Simulation summary

| Crystal | Case | Method | Remark | E$_{v}$ of the slab's upper half relative to E$_{vac}$ [eV] | CBM of the slab's upper half vs. vacuum [eV] |
|---|---|---|---|---|---|
| Ge(100)-(2×1), with one H on each dimer atom, after replacing 6.3 H per nm² by F | 1.28 nm² cell | HSE06//r2SCAN+rVV10 | r2SCAN+rVV10 missed its lab check on level shifts | -7.54 | -5.86 |